DFT results

With r2SCAN meta-GGA, we obtain for Zn₃AsI₃ (Pm) a calculated density of 4.947 g/cm³, an average nearest-neighbour interatomic distance of 2.523 angstrom, a unit-cell parameter a of 7.000 angstrom, a lattice parameter b of 4.221 angstrom, a lattice constant c of 7.404 angstrom and a conventional unit-cell parameter β of 90.05 °.